DFT results

[r²SCAN] Fe-Co-Al compound FeCo2Al3 (P4/mmm): unit-cell parameter a = 2.820 Å, cell parameter along the c axis = 8.577 Å, mass density = 6.200 g/cm3, mean nearest-neighbour distance = 2.451 Å, minimum interatomic distance = 2.442 Å
[r2SCAN+D3(BJ)] Sc2CF2 (P-3m1): effective mass of electrons = 0.63 mₑ
[r²SCAN] yttrium aluminum nitride (Y3AlN4) (Pm-3m) (remark: doubtful: the cell and its end members may not have kept one structure): alloy formation enthalpy from the Fm-3m parent compounds YN and AlN = 327.7 meV/atom
[HSE06] HfZr2Se3Te3, Sb-for-Te substitution (site 3 of 3) in a sheet, 1 in every 9 substituted: D(E) averaged from about 0.4 eV below to about 0.4 eV above E_F = 0.106 states/eV per atom
[optB88-vdW] Ti (C2/m), Hf substituting for Ti (site 1 of 2), 1 in 36 (remark: doubtful: it includes the strain energy of another functional's geometry): substitutional energy = 0.17 eV
[rev-vdW-DF2] magnesium vanadium bromide (Mg2VBr6) (C2/m) (remark: doubtful: differences from other cells or methods may come from unequal k-meshes, smearings or other settings): harmonic average of the effective mass of holes over crystal directions = 3.462 mₑ
[vdW-DF2] sodium lanthanum iridium oxide (NaLa2IrO6) (P21/c), neutral interstitial Li atom, 40-atom supercell: total magnetization of the cell = 7 μ_B, largest atomic spin magnetic moment = 1.028 μ_B
[HSE06] RhSb, (001) film, about 10 Å thick, with Ge for the outermost Sb (remark: doubtful): work function = 4.37 eV
[HSE06] Ta-Ru compound TaRu3, (0001) slab, approximately 9 Å thick, with Co on the outermost Ru sites (remark: doubtful: the cells may be in different spin or electronic states, so their differences needn't come from the stated change): net magnetization = 0.65 Bohr magnetons per atom
[PBEsol] SrInP (P3m1), neutral Sr vacancy, 27-atom cell (remark: doubtful): total magnetization of the cell = 0.240 μ_B, largest atomic spin magnetic moment = 0.024 μ_B
[rigid-ion Morse (force field)] TiSi3O8 (Immm): Debye temperature (elastic) = 911.7 K
[LDA] Ru-Co compound Ru4Co, (0001) slab, around 11 Å thick, {111} surface in the parent cubic setting, substitutional Cu on the outermost Ru sites: D(E) averaged from about 0.2 eV below to about 0.2 eV above E_F = 1.247 states/eV per atom, spin polarisation near the Fermi level = 7.15 %, largest atomic spin magnetic moment = 0.723 μ_B